Calculated properties

Formula & Space group & Theory & Surface energy per unit area [J m-2] \\
\hline
(210)-oriented Pb3O4 surface & Pbam & r2SCAN & 0.29 \\
(310)-oriented Y2MgSe4 spinel surface & - & r2SCAN & 0.65 \\